DFT results

β-tungsten, isolated Au solute atom
functional: r2SCAN meta-GGA
solution energy of Au on the W site: 1.24 eV
E_sol(Au_W) at the solubility limit: 1.24 eV
relaxation volume of Au on the W site: -0.5 Å^3